DFT results

slab model of the monoclinic Hf0.5Zr0.5O2 (011) surface (P21/c, free-standing, 8 cation layers), hafnium and zirconium occupying alternate planes, 1 HCl added to each face of the 38 Å² cell
functional: r2SCAN on r2SCAN+rVV10 geometries
remark: not checked against measurements; sensitive to the arrangement of H
absolute difference in E_vac between the top and bottom surfaces: 0.09 eV

unsupported AlN(100) film (NaCl structure, Fm-3m, 8 cation layers), 2 adsorbed HF per face in a 2×2 cell (32 Å²)
functional: r2SCAN on r2SCAN+rVV10 geometries
remark: not checked against measurements; it may have no barrier to the lower form; sensitive to the arrangement of H; only metastable
absolute difference in E_vac between the top and bottom surfaces: 0.00 eV

substrate-free ZrO2 film 8 cation layers thick, cut parallel to the (100) plane of the tetragonal P42/nmc crystal, planes indexed in a 3.6 Å × 3.6 Å × 5.2 Å cell, peroxide-type O adatom coverage of 3 per 37 Å² cell on each face
functional: LDA on r2SCAN+rVV10 geometries
remark: not checked against measurements; it may have no barrier to the lower form; only metastable
absolute difference in E_vac between the top and bottom surfaces: 0.37 eV

freestanding HfO2 membrane with (100) faces and 6 cation layers, derived from the antipolar orthorhombic Pbca polymorph, -3% biaxially strained bare slab, indexed to a 10.0 × 5.2 × 5.0 Å cell
functional: PBEsol on r2SCAN+rVV10 geometries
remark: not checked against measurements; it may have no barrier to the lower form; only metastable
absolute difference in E_vac between the top and bottom surfaces: 0.04 eV

free-standing (100) film of body-centred-tetragonal GaN, space group P42/mnm, 6 cation layers thick, 2×1 slab with H2O adsorbed on both sides, 4 per 35 Å² on each, indexed to a 5.5 × 5.5 × 3.2 Å cell
functional: r2SCAN+rVV10
remark: not checked against measurements; sensitive to the arrangement of H
absolute difference in E_vac between the top and bottom surfaces: 0.00 eV
Δ(E_vac − E_VBM) relative to the bare film (bulk VBM, mean of the two faces): -1.52 eV